Simulation summary

Compound; Space group; System; Method; Remark; Result; experiment
Sn3Si5; Cmm2; -; PBEsol; -; lowest zone-center optical phonon frequency (negative if imaginary) 52.76 1/cm; -
cubic Mg4N; Pm-3m; -; revPBE; -; lowest zone-center optical phonon frequency (negative if imaginary) 214.2 1/cm; -
fluorite MgF2; -; -; PBE; -; "lowest zone-center optical phonon frequency (negative if imaginary) 234.4 1/cm; average electronic part of the relative permittivity 2.097"; MgF2 (rutile, P42/mnm): electronic permittivity = 1.9
trigonal Zn6Te5S; P31m; -; Stillinger-Weber (force field); -; lowest zone-center optical phonon frequency (negative if imaginary) 65.54 1/cm; -
GeZr3O8; C222; on the lattice of HfZr3O8; MACE-MPA-0+D3(BJ) (machine-learned potential); -; lowest zone-center optical phonon frequency (negative if imaginary) 101.8 1/cm; -
orthorhombic CdZn5Te6; C222; -; LDA; -; lowest zone-center optical phonon frequency (negative if imaginary) 21.33 1/cm; -
trigonal ZrSe2; P-3m1; -; LDA; -; lowest zone-center optical phonon frequency (negative if imaginary) 121.4 1/cm; -
hexagonal Ta2AsP; P-6m2; uniaxial [11-20] strain of +1%; PBEsol; -; lowest zone-center optical phonon frequency (negative if imaginary) 153.7 1/cm; -
trigonal Ga6NP3Sb2; P3m1; -; MACE-MPA-0 (machine-learned potential); -; lowest zone-center optical phonon frequency (negative if imaginary) 32.10 1/cm; -
hexagonal Li8SnO6; P63cm; -; MACE-MPA-0+D3(BJ) (machine-learned potential); -; lowest zone-center optical phonon frequency (negative if imaginary) 94.91 1/cm; -
rhombohedral ZnSnN2; R-3m; -; PET-OMat-S (machine-learned potential); -; lowest zone-center optical phonon frequency (negative if imaginary) 47.12 1/cm; -
tetragonal Mg4As2Se; P4/mmm; -; MACE-MPA-0 (machine-learned potential); -; lowest zone-center optical phonon frequency (negative if imaginary) 32.47 1/cm; -
HfNbO4; P21212; -; PET-OMat-S (machine-learned potential); -; lowest zone-center optical phonon frequency (negative if imaginary) 97.12 1/cm; -
trigonal CaMg2N2; P-3m1; -; PBEsol; -; lowest zone-center optical phonon frequency (negative if imaginary) 184.4 1/cm; -
GaSe; C2/m; -; LDA; doubtful: it relaxed to a cell whose proportions differ from the given one's by over 8%; lowest zone-center optical phonon frequency (negative if imaginary) 94.85 1/cm; -
trigonal Ga6P5As; P3m1; shear strain of +6.75% between the [0001] and [1-100] directions; PBEsol; -; lowest zone-center optical phonon frequency (negative if imaginary) 43.57 1/cm; -